r²SCAN predicts that substitutional W at the Ir site of the Σ5 (310)[001] symmetric tilt grain boundary in CsCl-type IrAl (energetically preferred site, 0.85 nm² of boundary area per solute atom) has a d_min(W-Al) at the W solute of 2.68 angstrom, a d_min(W-Ir) at the W solute of 2.82 angstrom, a Bader charge on the W solute atom of -0.55 e, a magnetic moment of the W solute (Hirshfeld) of 0.00 μB and a V_Voronoi of the W solute of 16.2 Å^3.